DFT results

When hexagonal WC [P-6m2] is calculated with RPBE + Boltzmann transport (remark: the same calculation in r2SCAN missed its lab check), the electron-phonon resistivity at 673 K along [100] is 39.7 μΩ cm, the ρ_ph along the c axis at 673 K is 38.8 μΩ cm and the phonon-limited electrical resistivity at 673 K, averaged over directions is 39.4 μΩ cm.

When the band of the torsion of OH bonded to Al (6 modes per cell) on AlN(10-10) with 1 ML OH atop surface Al and 1 ML H atop surface N (one per site) (0.9 nm² supercell) is calculated with r2SCAN+rVV10 (remark: less sure, as it couples to atoms that were held), the relative contribution of the named vibration to the band is 77 %.

We ran r2SCAN + T-matrix and Boltzmann transport on interstitial H in BN [F-43m] (charge -1, no free-carrier scattering, 1e20 defects/cm³) (remark: this method missed its lab check on dopants that give free carriers; the defect's scattering is probably a little low) and found that its κ_ph at 300 K for a 20 nm phonon-boundary scattering length is 55.8 W/(m K), its κ_ph at 300 K for a 100 nm phonon-boundary scattering length is 134 W/(m K) and its κ_ph at 300 K for a 1000 nm phonon-boundary scattering length is 250 W/(m K).

We ran scalar-relativistic r2SCAN on a neutral Mo atom interacting with a neutral Hf atom in vacuum (lowest state identified, spin-unrestricted SCF) (remark: spin-contaminated, so the true ground state's may differ) and found that its N↑ − N↓ at 2.2 Å separation is 2.

When gaseous 4-CF3C6H4NH2 (name: 4-(trifluoromethyl)aniline) is calculated with PBE0-D3(BJ)//ωB97X-D3(BJ), the vertical IP is 8.27 eV and the ionization energy (adiabatic) is 7.96 eV.

When Zn on In's site next to a vacancy of O in bixbyite In2O3 [Ia-3] (charge +1, on the In site with 6 O at 2.13 to 2.23 Å, atom: Zn with 5 O at 2.01 to 2.17 Å, part of the defect) is calculated with r2SCAN meta-GGA, the Zn Bader charge q (ground state) is 1.31 e.

We ran scalar-relativistic LDA on a neutral Be atom interacting with a neutral Ti atom in vacuum (lowest-energy state found, with respect to the isolated atoms) (remark: not checked against measurements) and found that its interatomic potential energy U(r) at r = 0.3 Å is 871.8 eV, its interatomic potential energy U(r) at r = 0.35 Å is 598.7 eV, its interatomic potential energy U(r) at r = 0.4 Å is 425.9 eV, its interatomic potential energy U(r) at r = 0.45 Å is 313.2 eV, its interatomic potential energy U(r) at r = 0.5 Å is 236.9 eV and its interatomic potential energy U(r) at r = 0.6 Å is 142.6 eV.

We ran ωB97M-V/SMD//B3LYP-D4 on the reaction of F⁻(aq) with the low-k SiOCH model cluster Si(CH3)2(OH)-OH that breaks the Si–O bond (microsolvated by 3 extra waters, 1 mol/L etchant, associative route) (remark: this method missed its lab check) and found that its ΔG‡ at 25 °C (maximum rise in G from the reactants or any prior minimum) is 96.1 kJ mol⁻¹, its log10 of the per-bond transition state theory rate in s⁻¹ at 25 °C in 1 M etchant is -4.0 and its dilute-limit log k at 25 °C (k = second-order Eyring rate constant per bond in M⁻¹ s⁻¹) is -4.0.

We ran optB88-vdW//rev-vdW-DF2 on SiHF3 adsorbed on Si-terminated tetragonal WSi2(112) (remark: the same calculation in rev-vdW-DF2 missed its lab check on binding energies) and found that its adsorption free energy in the harmonic approximation at 200 °C and 10 Pa is 0.81 eV, its adsorption free energy in the harmonic approximation at 300 °C and 10 Pa is 1.02 eV and its adsorption free energy in the harmonic approximation at 400 °C and 10 Pa is 1.23 eV.

When an O atom (bonded to 2 In and 1 Zn; 2.83 Å from the defect) at interstitial H (charge -1; as H on metal; nearest metals In at 1.8 Å, Zn at 2.0 Å, Zn at 2.4 Å, Zn at 2.5 Å and In at 3.2 Å) in low-density amorphous InGaZnO4 (5.24 g/cm³) is calculated with r2SCAN meta-GGA (remark: not checked against measurements; a learned potential made the glass; usually not the lowest form at this charge; without the cell's charged background, about 0.2 eV higher per unit of positive charge; with the core hole its sign may differ), the O 1s binding energy shift in the initial-state approximation, relative to the O mean in the pristine film is -0.88 eV and the initial-state O 1s core-level binding energy shift relative to the same atom in the defect-free structure is -0.27 eV.

We ran CCSD(T)//ωB97X-D3(BJ) on gaseous InH2(NHMe) (name: dihydrido(methylamido)indium) (remark: not checked against measurements) and found that its vertical IP is 8.49 eV, its ionization energy (adiabatic) is 7.94 eV, its electron affinity E(optimized neutral) − E(optimized anion) is 0.34 eV and its VDE (anion) is 1.03 eV.

We ran r2SCAN + Boltzmann transport with electron-phonon scattering on Pd5SnSi [#123] (remark: this method missed its lab check) and found that its electron-phonon resistivity at 295 K along [100] is 13.7 μΩ cm, its ρ_ph along the c axis at 295 K is 11.1 μΩ cm, its phonon-limited electrical resistivity at 295 K from the direction-averaged conductivity is 12.7 μΩ cm and its EMFP at 295 K (ρλ product / phonon-limited resistivity) is 23.0 nm.

We ran r2SCAN-D4//ωB97X-D3(BJ) on gaseous ZnCl2(NHMe2) (name: dichloro(dimethylamine)zinc) (remark: not checked against measurements) and found that its vertical IP is 9.54 eV, its AIE (cation is a loosely bound fragment complex) is 8.68 eV, its electron affinity E(optimized neutral) − E(optimized anion) is 0.53 eV and its VDE (anion) is 1.86 eV.

When the surface reaction Ru(CH2CHCHCH2)(ads) + O(ads) → Ru(CH2CHCHCH)(ads) + OH(ads) on Ru(0001) is calculated with harmonic transition-state theory on optB88-vdW//rev-vdW-DF2 (remark: the same calculation in rev-vdW-DF2 missed its lab check on barriers), the log10 of the site-normalized forward rate constant in s⁻¹ at unit coverages, 200 °C is -1.9, the log10 of the site-normalized forward rate constant in s⁻¹ at unit coverages, 300 °C is 0.8, the log10 of the site-normalized forward rate constant in s⁻¹ at unit coverages, 400 °C is 2.7 and the log10 of the site-normalized backward rate constant in s⁻¹ at unit coverages, 300 °C is 4.3.

When the reaction SiH2Cl2(g) → SiH2Cl* + Cl* (dissociative adsorption; SiH2Cl goes to the C atom and Cl to the Si atom) at an atom of a step's edge and a top atom bonded to it (bare C and bare Si) on otherwise H-covered 4H-SiC(0001) with bilayer steps (2.62 nm² cell) is calculated with RPBE//r2SCAN+rVV10 (remark: not checked against measurements), the precursor-state adsorption energy before reaction (negative = bound) is 0.11 eV and the energy change on going from the separated reactants to the product is -1.55 eV.

When the gas-phase dissociative ionization e⁻ + Si(vinyl)Cl2 → SiCl2 + C2H3⁺ + 2 e⁻ is calculated with B2GP-PLYP-D3(BJ)//ωB97X-D3(BJ) (remark: not checked against measurements), the reaction threshold energy from thermochemistry at 0 K is 11.01 eV.